Within PBEsol on r2SCAN geometries, lanthanum impurity atoms dissolved in TaN (P6̄m2) (element-rich limits at μi = μi(pure element) or where a vacancy formation energy reaches zero, other compounds neglected) (remark: the same calculation in r2SCAN missed its lab check; a structure wasn't relaxed in its final electronic state; may not be converged with the cell's size; this route is in doubt) is found to have an equilibrium Ea for Ta-vacancy-assisted diffusion from the ground-state site, Ta-rich of 6.12 eV and an equilibrium activation energy Q for diffusion via Ta vacancies in the N-rich limit, measured from its lowest-energy site of 3.45 eV.